crystal  symmetry  theory  result
monoclinic cesium potassium thallium chloride (Cs₂KTl₃Cl₆)  C2/m  r²SCAN+rVV10  VB1–VB2 splitting 0.01 eV
tetragonal intermetallic TiTa₄Ir₅  P4/mmm  r²SCAN  ρλ figure of merit along the worst transport axis 12.3 ×10⁻¹⁶ Ω m²
monoclinic intermetallic Ba₄Au  Cm  r²SCAN  PDOS(E_F) of barium 5d orbitals per eV per atom of Ba 0.77; PDOS(E_F) of gold 5d orbitals per eV per atom of Au 0.037
tetragonal intermetallic Ba₂InGa  P4/mmm  r²SCAN  average QTAIM atomic volume of Ba 30.9 Å^3; average QTAIM atomic volume of In 45.6 Å^3; average QTAIM atomic volume of Ga 40.5 Å^3
Li2CeSc2Se6  C2/m  r²SCAN  d_NN(Sc–Se) 2.71 Å; d_NN(Li–Se) 2.75 Å; d_NN(Ce–Se) 2.82 Å
triclinic C₁₀H₉N₃OS  P1̄  r²SCAN+rVV10  hole eff. mass (6° from a) 3.4 mₑ; effective mass of holes in a direction inclined at 8° to [111] 22 mₑ
monoclinic lithium promethium terbium telluride (Li₂PmTbTe₄)  P2/m  r²SCAN+rVV10  formation energy -1.53 eV per atom
hexagonal intermetallic CaMg₂Ga₆  P6/mmm  r²SCAN  shortest Ga–Ga distance 2.44 Å; d_NN(Mg–Ga) 3.08 Å; d_NN(Ca–Ga) 3.12 Å